Computed values

We ran MS1 on dizinc pyrophosphate (Zn₂P₂O₇) (space group P2₁/c) and found that its computed min. direct gap is 4.952 eV.